DFT results

Q: What does r²SCAN give for tetragonal Mg5Pd4Al4 in I4/m?
A: The elastic constant C16 is 3.4 GPa.

Task: estimate the r2SCAN+U+rVV10 result for RbNaFe2Cl6 in C2/c.
Answer: calculated energy gap 3.09 eV

Q: What does r²SCAN give for Ba2Sr3Ca3 in Pmmm?
A: The B0 is 12 GPa.

Task: estimate the r²SCAN result for WNi5Ir4 in P-1.
Answer: total magnetic moment per atom 0.27 μ_B/atom

Task: estimate the HSE06 result for rhombohedral FrTlCl2 in R-3m.
Answer: calculated energy gap 4.20 eV

Task: estimate the r2SCAN+U result for triclinic SrCaCr(PO4)2 in P-1.
Answer: avg. Bader vol. (Sr) 17.1 Å3, avg. Bader vol. (Ca) 11.8 Å3, avg. Bader vol. (Cr) 10.9 Å3, avg. Bader vol. (P) 2.8 Å3 and avg. Bader vol. (O) 14.9 Å3

Task: estimate the r²SCAN result for Sc5HfPt6 in Immm.
Answer: closest Hf–Pt contact distance 2.79 Å and closest Sc–Pt contact distance 2.81 Å

Task: estimate the r²SCAN result for monoclinic La3Y2NpN6 in C2/m.
Answer: avg. Bader vol. (La) 19.6 Å3, avg. Bader vol. (Y) 13.7 Å3, avg. Bader vol. (Np) 17.4 Å3 and avg. Bader vol. (N) 15.7 Å3

Q: What does r²SCAN give for Sc4CoRh2Au in R-3m?
A: The N_3d(EF) of Sc in states/(eV·Sc atom) is 0.47, the N_3d(EF) of Co in states/(eV·Co atom) is 0.35, the N_4d(EF) of Rh in states/(eV·Rh atom) is 0.42 and the N_5d(EF) of Au in states/(eV·Au atom) is 0.13.

Task: estimate the r2SCAN+rVV10 result for monoclinic K2NaErBr6 in P2_1/c.
Answer: avg. Bader vol. (K) 21.8 Å3, avg. Bader vol. (Na) 9.4 Å3, avg. Bader vol. (Er) 15.0 Å3 and avg. Bader vol. (Br) 41.3 Å3

Q: What does r²SCAN give for rhombohedral Sc3Zr5N8 in R-3m?
A: The interband ε2 at 0.5 eV is 28, the interband ε2 at 0.75 eV is 15, the interband ε2 at 1 eV is 5.4, the interband ε2 at 1.25 eV is 2.7, the interband ε2 at 1.5 eV is 1.5 and the interband ε2 at 2 eV is 0.58.

Q: What does r²SCAN give for ZrCuSn in Pnma?
A: The avg. Bader vol. (Zr) is 16.2 Å3, the avg. Bader vol. (Cu) is 15.8 Å3 and the avg. Bader vol. (Sn) is 23.9 Å3.

Task: estimate the r2SCAN shifted to the HSE06 gap result for tetragonal Rb2NaPuOF5 in I4mm.
Answer: long-wavelength index of refraction 1.52, optical permittivity ε_opt 2.31, n at 589 nm 1.53, optical birefringence (λ → ∞) 0.103, double refraction for 589 nm light 0.112 and reciprocal dispersive power 60

Task: estimate the r2SCAN+rVV10 shifted to the HSE06 gap result for monoclinic RbSrGeCl5 in C2/c.
Answer: direct absorption edge (α = 1 μm⁻¹) 4.91 eV, calculated absorption threshold measured from the band-gap energy 0.03 eV, direct absorption edge (α = 10 μm⁻¹) 4.99 eV, absorption coefficient at 589 nm from direct transitions 0.00 per μm and ideal solar cell efficiency η (thickness L = 0.5 μm, direct absorption) 0.0 %

Q: What does r²SCAN give for Y3ZrP4 in Cmmm?
A: The resistivity × MFP, worst axis is 24.7 ×10⁻¹⁶ Ω m².

Task: estimate the r²SCAN result for tetragonal ZrTaV2Ge2 in P4mm.
Answer: formation enthalpy -0.59 eV/atom